Q: What does SevenNet-0 (machine-learned potential) give for CuAu2BiSe4 (space group I-42m, no. 121) (remark: doubtful: the cell and its end members may not have kept one structure)?
A: The energy of mixing from Cu3BiSe4 and Au3BiSe4 in the I-42m structure is -9.657 meV/atom.